Calculated properties

Si, nearest-neighbor Ge_Si–Au_Si pair, charge 0, spin 3/2, about C3v symmetry, nucleus: Si with 3 Si at 2.35 Å and 1 Ge at 2.38 Å, 3.96 Å from the atom with the most spin, mean of 3 alike; DFT-HSE06 (remark: the ground state is unsure; the isotropic part lacks core polarization); eigenvalue of A(²⁹Si) closest to zero -1.53 MHz; ²⁹Si hyperfine parameter A2 (principal values ordered by magnitude) -1.65 MHz; largest-magnitude principal value of the ²⁹Si hyperfine tensor -6.17 MHz